SnCl$_3$⁻ + GeH$_3$⁺ ion-pair channel of gas-phase Sn(GeH$_3$)Cl$_3$ under electron impact; CCSD(T)//ωB97X-D3(BJ) (remark: not checked against measurements); thermochemical threshold energy at 0 K: 6.56 eV
outward diffusive transport of N at the mixed Al–Ir termination of IrAl(110), most weakly bound atom of a 5.9 atoms/nm² N adlayer (3 per cell), the rest remaining adsorbed, from its most stable site at a depth of 2.15–4.3 Å to its most stable subsurface site within 2.15 Å of the surface; BEEF-vdW on rescaled rev-vdW-DF2 geometries (remark: not checked against measurements; the layer reconstructs the surface, and other reconstructions may be lower; a whole plane shifted sideways, so it may depend on the slab's size); overall barrier (without zero-point energy): 0.93 eV
Ti(CH$_3$) on (131)-oriented C54 TiSi$_2$ with a mixed Si/Ti terminating layer (crystal axes chosen so that a < b < c); rev-vdW-DF2; shortest bond from adsorbate Ti to surface Si: 2.46 Å; shortest bond from adsorbate Ti to surface Ti: 2.76 Å; shortest bond from adsorbate C to surface Ti: 2.32 Å; Ti-C bond length within the adsorbate: 2.17 Å; longest C-H bond length within the adsorbate: 1.12 Å
gas-phase abstraction Rh(EtCp)(CO)2 + OH → Rh(cyclo[C(CH$_2$CH$_2$)CHCHCHCH])(CO)$_2$ + H$_2$O; r2SCAN-D4//ωB97X-D3(BJ) (remark: the same calculation in ωB97M-V missed its lab check on activation energies); activation enthalpy at 298 K (from separated reactants, doublet path): -33.1 kJ/mol